Calculated properties

| crystal | symmetry | case | theory | calculated smallest direct gap [eV] |
|---|---|---|---|---|
| B7NP6 | I-4m2 | -1.5% biaxial strain in the (001) plane | HSE06 | 1.337 |